{"formula": "bare Co(0001) slab", "case": "intact adsorbed PhSH, coverage 1.19 per nm²", "xc": "r²SCAN on r²SCAN+rVV10 geometries", "remark": "at best metastable, as a reacted form is lower", "work function with the adsorbate [eV]": 3.44}